Calculated properties

[r2SCAN meta-GGA] Au2In6Sn (P-3m1, trigonal), neutral tin vacancy, 36-site supercell: average outward relaxation of the first-neighbor shell around the defect = -0.323 Å, maximum displacement of a host atom from its unrelaxed position = 0.416 Å